Simulation summary

the aqueous cleavage of the Sn-O bond of Sn(CH3)(OH)2-OSn(OH)2CH3 (a cluster model of a tin-oxo resist) by HF, 3 further explicit waters, etchant at 1 mol/L, a path on which the metal first binds the new group; ωB97M-V/C-PCM//B3LYP-D4 (remark: this method missed its lab check; the change with temperature is unreliable; the metal has fewer neighbors than in many solids, so may react far more easily than its film; the metal may hold too few waters; ωB97M-V's barriers on metals are below measured ones; forms with a further bridge, which can be much lower, were left out); log10 of the pseudo-first-order Eyring rate constant per bond in s⁻¹ at 80 °C and 1 mol/L etchant 8.7
BN (space group F-43m), Ni on B's site, charge 0, spin 3/2, about Td symmetry, nucleus: B with 4 N at 1.56 Å, 3.61 Å from the atom with the most spin, mean of 6 alike; r2SCAN on HSE06 geometries; CQ(¹¹B) -0.05 MHz; Voronoi atomic spin population ρ 0.000 electrons
tetragonal O₃PbTi, P-on-O substitution, 2c Wyckoff site, 2 Ti neighbors, mean distance 1.97 Å; r2SCAN with HSE06 band edges (remark: an unsure finite-size correction; a charge may not be stable; the host's gap is unsure; this method missed its lab check); charge-state transition level (+7/+6) referenced to the VBM 1.29 eV; charge-state transition level (+7/+6) under the CBM 1.77 eV; charge-state transition level (+6/+5) referenced to the VBM 1.52 eV; charge-state transition level (+6/+5) under the CBM 1.54 eV
monoclinic HfO₂ (space group P2₁/c), vacancy-S pair (V_Hf–S_O), ground-state structure at each charge state q; DD-r2SCAN (remark: not checked against measurements); relaxation volume (charge state -4, electron reservoir at the VBM) 10.9 Å3; relaxation volume for q = -4, EF at the CBM 5.9 Å3; rate of change of the formation energy with equibiaxial tensile strain in (001), charge -4, Fermi level at the top of the valence band -319 meV/%; strain coefficient of the formation energy for uniaxial stress along [100], tension positive, charge state q = -4, EF = VBM -190 meV/%
amorphous oxide with a metal composition of In:Ga:Zn = 2:3:1, O atom (bonded to 1 In and 3 Ga; 3.68 Å from the defect) at interstitial H (charge +1; as a hydroxyl; nearest metals Ga at 2.4 Å, Ga at 2.5 Å, Ga at 2.9 Å, Ga at 2.9 Å and In at 3.4 Å); DFT-r2SCAN (remark: such values missed their lab check; a learned potential made the glass); ¹⁷O quadrupolar coupling constant C_Q 2.95 MHz; asymmetry parameter of the nuclear quadrupole interaction 0.49
amorphous GeSe, reaction Ge-Se + HF → Ge-F + H-Se of one molecule with one Ge-Se bond, at one 2.4 Å bond picked for a low product, with the attacked Ge bonded to 4 Se, and the leaving Se to 2 Ge at an angle of 94° to the bond; r2SCAN+rVV10 (remark: a learned potential made the glass; other bonds change too); change in zero-point energy from the isolated gas molecule and empty glass to the transition state -0.05 eV
H/Ge(001)-(2×1), H-covered everywhere but the reaction site, reaction Sb(CH3)3(g) → Sb(CH3)2* + CH3* (dissociative adsorption) at the two atoms of one dimer (bare Ge and bare Ge), slab model with a 2.56 nm² lateral cell; r2SCAN+rVV10 (remark: this method missed its lab check on barriers; one fragment hasn't reached its own site; other bonds change too); reverse reaction barrier 2.13 eV
4H-SiC(0001) slab with the remaining surface sites capped by H atoms, reaction F* + H* → HF(g) (recombinative desorption) at two neighbouring top atoms (Si-F and Si-H), simulation box cross-sectional area: 0.98 nm2; r2SCAN+rVV10; ZPVE correction to the reaction energy to the separated products -0.08 eV
HfO₄Zr (space group Pc), Y-Sr pair (Y_Hf–Sr_Hf), atomically ordered alloy, global-minimum geometry for each charge state q; DFT-HSE06 (remark: the pair may not be bound; its two charges lie on unlike sites or axes; not checked against measurements); (-1/-3) charge transition level above the VBM at -1.5% hydrostatic volume change 1.515 eV; (-1/-3) charge transition level above the VBM at +1.5% hydrostatic volume change 1.447 eV; CTL (-1/-3) referenced to the valence band edge, -2% in-plane biaxial strain on (001) 1.548 eV; CTL (-1/-3) referenced to the valence band edge, +2% in-plane biaxial strain on (001) 1.419 eV; thermodynamic transition level ε(-1/-3) relative to the valence band maximum, uniaxial stress along [100] giving -1% strain 1.447 eV; thermodynamic transition level ε(-1/-3) relative to the valence band maximum, uniaxial stress along [100] giving +1% strain 1.508 eV
a-InZnO (In:Zn = 5:1), O atom (bonded to 4 In; 3.07 Å from the defect) at interstitial H (charge -1; as H on metal; nearest metals In at 1.9 Å, In at 2.0 Å, Zn at 2.7 Å, In at 3.2 Å and In at 3.4 Å); DFT-r2SCAN (remark: such values missed their lab check; a learned potential made the glass; usually not the lowest form at this charge; the sign means little, as η is near 1); ¹⁷O quadrupolar coupling constant C_Q -1.97 MHz; asymmetry parameter of the nuclear quadrupole interaction 0.98
clean iridium (111) surface, ordered monolayer of the amine C10H6F17N (R-NH2 → RNH2*, R = 1H,1H,2H,2H-perfluorodecyl), 2.24 molecules/nm², 1 per cell; optB88-vdW on rev-vdW-DF2 geometries (remark: this kind of calculation missed its lab check; such changes were mostly too negative; noisy by about 0.05 eV); work-function modification Δϕ due to the coating -1.35 eV
the sublimation 1/2 Zn2(C7H14NS2)4(s) → ZnC14H28N2S4(g) (C7H14NS2 has SMILES CCCCN(CC)C(=S)[S-]), molecular crystal, space group Pbca, 4 formula units per primitive cell, an ordered model of a disordered crystal; r2SCAN-D4//rev-vdW-DF2 (remark: the same calculation in rev-vdW-DF2 missed its lab check on differences between like compounds); electronic sublimation energy (no vibrational corrections) 158.0 kJ/mol; heat of sublimation at 298 K (approximated as static energy − 2RT) 153.0 kJ/mol
SiO₂(101) (α-cristobalite, 4.9 NH₂/nm²), band of the twist of NH2 bonded to Hf and Si (the higher in wavenumber of 2 such; one mode per cell) at the reacting site after the step N-H* + HfCl4 → N-HfCl3* + HCl, computational cell 1.6 nm² in area; DFT-PBEsol (remark: not checked against measurements; one of several forms of this termination; the product may have lower forms; rough, from few k-points); IR intensity per cell summed over both in-plane directions 84 km/mol
Mo(110) surface with a 1/2 ML (2×1) oxygen overlayer in threefold sites, O atom (in C11H19O2; bonded to C, and to 2 Mo of the surface; one of 2 alike) of reacted 2,2,6,6-tetramethyl-3,5-heptanedione (enol) (split into C11H19O2 (on Mo) and H (on O)), adsorbate coverage of 0.55 per nm²; r2SCAN on r2SCAN+rVV10 geometries (remark: other products may be lower); ground-state q_Bader(O) -1.22 e; final-state Bader charge of O, including the core-hole charge -0.78 e; increase in the adsorbate's Bader electron population with the core hole (an overestimate of the charge transfer) 0.69
NH₃-mediated Si–N bond hydrolysis in Si(CH₃)₃–NHSiH₃ (SiCN cluster model) in water, 3 additional explicit water molecules, 1 M etchant, direct pathway without an adduct, not the lowest path found; ωB97M-V/C-PCM//B3LYP-D4 (remark: this method missed its lab check; ωB97M-V's Si-N barriers are far below those from measured etch rates); Gibbs energy of activation at 25 °C taken as the largest increase from the reactants or any preceding minimum 134.1 kJ/mol
Ni_Si in CoSi₂(110) (Co/Si-terminated, site depth 1.9 Å), Ni moves off-site on relaxation; r2SCAN+rVV10 on rescaled rev-vdW-DF2 geometries (remark: the same calculation in rev-vdW-DF2 missed its lab check on pure metals); formation energy of substitutional Ni with respect to elemental solid Si and ferromagnetic bulk Ni 0.91 eV; E_seg (vs. equivalent site 3.8 Å deep, negative when this site is preferred) -0.30 eV
CH₃OH adsorbate on Al/Cu-terminated η2-CuAl(001) slab (axes b < c < a); RPBE//rev-vdW-DF2 (remark: the same calculation in rev-vdW-DF2 missed its lab check); adsorption energy E_ads (negative = bound) -0.45 eV; energy of formation from CH₄(g), H₂O(g) and H₂(g) 0.84 eV
bilayer of ZrSSe (Se-Zr-S from the bottom) on GaSe sliding from AbbA BcA to AbbA CaB stacking, stacking order: bottom → top, anions: uppercase, in-plane lattices: strained to match; optB86b-vdW (remark: not checked against measurements); in-plane lattice parameter a 3.741 Å; change in the electrostatic potential step (top vacuum minus bottom vacuum) 118.7 mV; switchable 2D polarisation (half the magnitude of the change in vertical dipole per unit area) 0.526 pC/m
O₂Ru (space group P4₂/mnm), rutile type, tensile loading in the [001] direction, transverse and shear stresses relaxed; DFT-r2SCAN (remark: past the first instability in r2SCAN); true tensile stress σ at ε = 15% 52.6 GPa; true tensile stress σ at ε = 17.5% 56.0 GPa; true tensile stress σ at ε = 20% 57.7 GPa; true tensile stress σ at ε = 21.2% 58.2 GPa; true tensile stress σ at ε = 22.5% 57.7 GPa; true tensile stress σ at ε = 23.8% 55.7 GPa
Bi diffusion within the Σ5 symmetric tilt grain boundary with (310) boundary plane and [001] tilt axis in fcc Cu; RPBE (remark: the same calculation in r2SCAN missed its lab check); sum of migration energy along [001] and any defect formation energy 1.64 eV; sum of migration energy along [1-30] and any defect formation energy 1.80 eV; activation energy in the easiest direction minus the bulk value 0.38 eV; Ea,gb(min) − Ea,bulk + ΔE_seg -1.08 eV
Ni2Al3 (space group P-3m1), dissolved Si, rich limits set by the pure elements or spontaneous vacancies, ignoring other compounds; RPBE on r2SCAN geometries (remark: the same calculation in r2SCAN missed its lab check; this route is in doubt); activation energy for Ni-vacancy-mediated diffusion at equilibrium under Ni-rich conditions, referenced to the most stable site 6.86 eV; activation energy for Ni-vacancy-mediated diffusion at equilibrium under Al-rich conditions, referenced to the most stable site 2.89 eV
a-InGaO (In:Ga = 2:1), O atom (bonded to 4 In; 2.63 Å from the defect) at an O vacancy (charge 0; the missing O was bonded to 4 In; nearest metals In at 1.6 Å, In at 2.2 Å, In at 2.2 Å, In at 2.6 Å and In at 3.6 Å); DFT-r2SCAN (remark: such values missed their lab check; a learned potential made the glass); ¹⁷O quadrupolar coupling constant C_Q -1.58 MHz; asymmetry parameter of the nuclear quadrupole interaction 0.69
zircon (O₄SiZr), vacancy-P pair (V_Zr–P_Si), charge -1, C1 symmetry, local vibrational mode: the 3rd highest of 3 found about its light atoms, in a phonon gap; DFT-r2SCAN (remark: its lab check passed, but had no case like this); harmonic ¹⁶O → ¹⁸O isotope shift for the defect O atom -8.2 1/cm
a-InZnO (In:Zn = 2:1), O atom (bonded to 4 In; 2.98 Å from the defect) at an O vacancy (charge +2; the missing O was bonded to 3 In and 1 Zn; nearest metals In at 2.3 Å, In at 2.3 Å, In at 2.6 Å, Zn at 2.7 Å and In at 3.3 Å); DFT-r2SCAN (remark: not checked against measurements; a learned potential made the glass; includes a lasting rearrangement of the glass; without the cell's charged background, about 0.2 eV higher per unit of positive charge; with the core hole its sign may differ); O 1s BE shift (initial state only) vs. mean O BE of the defect-free film 0.22 eV; initial-state ΔBE(O 1s) vs. the same atom without the defect 0.30 eV
rocksalt MgO, Zr-on-Mg substitution, total magnetization (μB): 0 for q = +2, 1 for q = +1; DFT-HSE06 (remark: the carrier changes its orbital on the way; from an extrapolated curve; such barriers missed their lab check, and real ones can be far lower); Eb,n (classical, CC diagram, q = +2 before capture) 0.02 eV
NNb₂ (space group P-31m), interstitial vanadium atom; DFT-r2SCAN (remark: not checked against measurements; it pushes an atom of N off its site); V defect formation energy (reference: elemental bulk V) 5.65 eV
gas-phase ion-pair formation e⁻ + S(NMe2)2 → S(NMe2)⁻ + NMe2⁺ (rearranged) + e⁻; PBE0-D3(BJ)//ωB97X-D3(BJ) (remark: not checked against measurements); thermochemical threshold at 0 K 6.81 eV
SiO₂ film on (11-20)-oriented 4H-SiC, O atom (bonded to 1 H at 0.97 Å and 2 Si at 1.79 to 1.80 Å; bonded to the added H; 0.5 Å into the amorphous SiO2 from the interface) at N on C's site with added H (charge +2; 0.5 Å into the 4H-SiC from the interface) in a stack; r2SCAN ΔSCF on HSE06 geometries (remark: atoms' shifts narrowly missed their lab check; one small model of the interface); defect-induced shift in the O 1s binding energy of the same atom 4.37 eV
a-InZnO (In:Zn = 1:3), O atom (bonded to 2 In and 2 Zn; 2.64 Å from the defect) at interstitial H (charge -1; as H on metal; nearest metals Zn at 1.7 Å, In at 1.9 Å, Zn at 2.2 Å, In at 2.5 Å and Zn at 2.9 Å); LAK on r2SCAN geometries (remark: such values missed their lab check; a learned potential made the glass; usually not the lowest form at this charge); ¹⁷O quadrupolar coupling constant C_Q -2.32 MHz
bare β-Si3N4(10-10), C atom (in CH3Al; bonded to 3 H and Al) of reacted AlMe3 (split into CH3Al (on N) and 2 × CH3 (on Si)), coverage 0.76 per nm²; HSE06 ΔSCF on r2SCAN+rVV10 geometries (remark: not checked against measurements; other products may be lower); C 1s binding energy shift relative to C bonded to 3 H and Al in gas-phase trimethylaluminum 0.35 eV
V_GaH_3 near the interface of amorphous SiO₂ on amorphous InGaZnO₄, d_int = 2.6 Å (in a-InGaZnO₄, from interface #1); DFT-HSE06 (remark: one site in one model; the defect moves or rebonds away from this site; includes a wider rearrangement of the stack; not checked against measurements); passivation energy gain relative to 3 free H atoms (positive = bound), for charge +2 both with and without the added atoms 13.73 eV
exchange reaction TaH₂F₃(g) + BH₃(g) → TaH₃F₂(g) + BH₂F(g); collision-limit rate theory on CCSD(T)//ωB97X-D3(BJ) (remark: not checked against measurements; no saddle was found, and the real rate may be far lower; the pair may be trapped as a complex); upper bound on log10(k∞/cm³ molecule⁻¹ s⁻¹) at 100 °C -10.9; upper bound on log10(k∞/cm³ molecule⁻¹ s⁻¹) at 200 °C -10.4; upper bound on log10(k∞/cm³ molecule⁻¹ s⁻¹) at 300 °C -10.0; upper bound on log10(k∞/cm³ molecule⁻¹ s⁻¹) at 400 °C -9.8